First-principles data

MnNbO4 [P-1] by r2SCAN+U => ρ_calc 5.29 g/cm^3, energy above the lowest-energy combination of other phases 4 meV per atom; vs expt.: MnNbO4 (rutile, P42/mnm): density 5.02 g/cm³ (293 K, pycnometry)
CuSbS2 [C2/c] by r2SCAN+rVV10 => ρ_calc 4.98 g/cm^3, cohesive energy of the solid 3.57 eV/atom; vs expt.: CuSbS2 (chalcostibite, Pnma): density 4.95 g/cm³
CaC2 [No. 139] by DFT-r2SCAN => ρ_calc 2.23 g/cm^3, energy above the lowest-energy combination of other phases 94 meV per atom, cohesive energy of the solid 5.91 eV/atom; vs expt.: density 2.2 g/cm³ (tetragonal)
MgTe [P4/nmm] by optB86b-vdW => ρ_calc 4.09 g/cm^3, energy above the lowest-energy combination of other phases 84 meV per atom; vs expt.: MgTe (wurtzite, P63mc): density 3.85 g/cm³
Cs7B12H12 [R-3m] by DFT-r2SCAN => ρ_calc 2.24 g/cm^3, energy above the lowest-energy combination of other phases 20 meV per atom, cohesive energy of the solid 3.79 eV/atom, total density of states (TDOS) at E_F 0.17 per eV per atom
PbS2 [No. 164] by vdW-DF-cx => ρ_calc 6.74 g/cm^3, energy above the lowest-energy combination of other phases 342 meV per atom, total density of states (TDOS) at E_F 0.60 per eV per atom
Ba4LuYGa2O10 [P-1] by DFT-r2SCAN => ρ_calc 6.28 g/cm^3, energy above the lowest-energy combination of other phases -4 meV per atom, cohesive energy of the solid 5.84 eV/atom
Na8Pd4TeS7 [P1] by rev-vdW-DF2 => ρ_calc 3.84 g/cm^3, energy above the lowest-energy combination of other phases 26 meV per atom
ScSeS [No. 2] by DFT-r2SCAN => ρ_calc 4.02 g/cm^3, energy above the lowest-energy combination of other phases 67 meV per atom, cohesive energy of the solid 4.87 eV/atom
Ca6Pd3RhO12 [No. 2] by DFT-r2SCAN => ρ_calc 5.13 g/cm^3, energy above the lowest-energy combination of other phases 48 meV per atom, cohesive energy of the solid 5.01 eV/atom
CdSnTe2 [I-42d] by r2SCAN+rVV10 => ρ_calc 5.94 g/cm^3, energy above the lowest-energy combination of other phases 203 meV per atom, cohesive energy of the solid 2.62 eV/atom
Ge11S14 [Amm2] by r2SCAN+D4 => ρ_calc 3.32 g/cm^3, energy above the lowest-energy combination of other phases 31 meV per atom
ordered Sb2Te0.5Se2.5 [No. 11] by r2SCAN+rVV10 => ρ_calc 5.81 g/cm^3, energy above the lowest-energy combination of other phases 14 meV per atom, cohesive energy of the solid 2.97 eV/atom
ordered Ge0.5Si0.5As [No. 8] by DFT-r2SCAN => ρ_calc 2.48 g/cm^3, energy above the lowest-energy combination of other phases 42 meV per atom, cohesive energy of the solid 3.61 eV/atom
CuBe2AlTe4 [No. 82] by DFT-r2SCAN => ρ_calc 5.16 g/cm^3, energy above the lowest-energy combination of other phases 12 meV per atom, cohesive energy of the solid 3.45 eV/atom
Sc8N7 [No. 212] by DFT-r2SCAN => ρ_calc 4.14 g/cm^3, energy above the lowest-energy combination of other phases -8 meV per atom, cohesive energy of the solid 6.43 eV/atom, total density of states (TDOS) at E_F 0.14 per eV per atom
CuMoO4 [No. 2] by r2SCAN+U => ρ_calc 4.84 g/cm^3, energy above the lowest-energy combination of other phases 17 meV per atom
MgGe(BO3)2 [No. 148] by DFT-r2SCAN => ρ_calc 4.10 g/cm^3, energy above the lowest-energy combination of other phases -3 meV per atom, cohesive energy of the solid 5.98 eV/atom
orthorhombic SrZrO3 [No. 62] by DFT-r2SCAN => ρ_calc 5.43 g/cm^3, energy above the lowest-energy combination of other phases -38 meV per atom, cohesive energy of the solid 6.79 eV/atom; vs expt.: density 5.45 g/cm³
Na2LaSbS4 [No. 5] by r2SCAN+rVV10 => ρ_calc 3.75 g/cm^3, energy above the lowest-energy combination of other phases 0 meV per atom, cohesive energy of the solid 4.17 eV/atom
LiCo3Ni4Si14 [Immm] by DFT-r2SCAN => ρ_calc 4.96 g/cm^3, energy above the lowest-energy combination of other phases 33 meV per atom, cohesive energy of the solid 4.92 eV/atom, total density of states (TDOS) at E_F 0.12 per eV per atom
KMgHF2 [No. 123] by r2SCAN+rVV10 => ρ_calc 2.73 g/cm^3, energy above the lowest-energy combination of other phases 17 meV per atom, cohesive energy of the solid 3.90 eV/atom
Fe2Al2As2O9 [No. 55] by r2SCAN+U => ρ_calc 4.11 g/cm^3, energy above the lowest-energy combination of other phases 45 meV per atom
ThCoSb [No. 216] by DFT-r2SCAN => ρ_calc 9.98 g/cm^3, energy above the lowest-energy combination of other phases 46 meV per atom, cohesive energy of the solid 5.09 eV/atom
Ca3PrGe4 [Pmm2] by MS2 => ρ_calc 4.67 g/cm^3, total density of states (TDOS) at E_F 0.50 per eV per atom
AgHg2GaS4 [No. 121] by DFT-r2SCAN => ρ_calc 6.19 g/cm^3, energy above the lowest-energy combination of other phases 18 meV per atom, cohesive energy of the solid 2.73 eV/atom
CaScAuB3C3Bi [R3] by r2SCANh => ρ_calc 5.84 g/cm^3, energy above the lowest-energy combination of other phases 154 meV per atom
ZnSe [No. 136] by r2SCAN+rVV10 => ρ_calc 5.08 g/cm^3, energy above the lowest-energy combination of other phases 61 meV per atom, cohesive energy of the solid 2.96 eV/atom; vs expt.: ZnSe (F-43m): cohesive energy 2.58 eV per atom (bulk 3D crystal); ZnSe (zincblende, F-43m): density 5.262 g/cm³
Rb2Ni3SbO8 [No. 2] by r2SCAN+U => ρ_calc 4.96 g/cm^3, energy above the lowest-energy combination of other phases 24 meV per atom
ThMg2Bi2 [No. 164] by DFT-r2SCAN => ρ_calc 7.76 g/cm^3, energy above the lowest-energy combination of other phases 148 meV per atom, cohesive energy of the solid 3.12 eV/atom, total density of states (TDOS) at E_F 0.50 per eV per atom
Ba3BiC3H3TeIF6 [No. 143] by rev-vdW-DF2 => ρ_calc 5.03 g/cm^3, energy above the lowest-energy combination of other phases 32 meV per atom
TiSn4S6 [Cc] by r2SCAN+rVV10 => ρ_calc 4.00 g/cm^3, cohesive energy of the solid 4.04 eV/atom